1. Si0.64Al0.31Sc0.05O1.82 glass: DFT (r2SCAN) (remark: a learned potential made the glass) calculated bandgap with tail states 4.084 eV